DFT results

crystal & space group & case & method & electron affinity [eV] \\
\hline
Bi2Sb4Te9 & C2/m & sheet, 1 layer & PBE+D3(BJ) & 4.2 \\